Simulation summary

At the GGA-PBE level, a two-dimensional structure of ordered Sb2S1.5Te1.5 (in-plane ε_xx = ε_yy = +0.5%) (remark: doubtful) shows an IP of 5.95 eV. According to GGA-PBE, a two-dimensional structure of NiMnP2S6 (uniaxial ε = +1% along the shortest lattice translation) has an IP of 5.33 eV.